DFT results

Formula & Space group & Case & Theory & Result \\
\hline
Al8P2As3Sb3 & Cm & - & r²SCAN+rVV10 & theoretical largest Eg near the Fermi energy 1.075 eV; theoretical HOMO-LUMO energy gap ΔEHL 1.075 eV \\
CuAs7PS7Br & P21/c & Te incorporated on the Br sublattice, site fraction 1/4 & HSE06+D3(BJ) & theoretical largest Eg near the Fermi energy 1.669 eV; theoretical HOMO-LUMO energy gap ΔEHL 0.000 eV \\
RbRuCl6 & R-3m & - & HSE06 & theoretical largest Eg near the Fermi energy 1.821 eV; theoretical HOMO-LUMO energy gap ΔEHL 1.821 eV; highest spin magnetic moment among all atomic sites 2.041 μ_B \\
Cd2GeAs4 & Pnma & Hg incorporated on the Cd sublattice, site fraction 1/8 & r2SCAN & theoretical largest Eg near the Fermi energy 0.310 eV; theoretical HOMO-LUMO energy gap ΔEHL 0.310 eV \\